Simulation summary

Q: What does GGA-PBE give for half-Heusler ScAuSn?
A: The v<sub>L</sub> (polycrystal) is 4.144 km s⁻¹, the transverse wave speed c<sub>T</sub> in a polycrystalline solid is 2.256 km s⁻¹ and the Debye temperature derived from elastic moduli is 263.6 K.

Task: estimate the MACE-MPA-0 (machine-learned potential) result for TiCo<sub>4</sub>Al (F-43m).
Answer: v<sub>L</sub> (polycrystal) 6.394 km s⁻¹, transverse wave speed c<sub>T</sub> in a polycrystalline solid 3.189 km s⁻¹ and Debye temperature derived from elastic moduli 463.4 K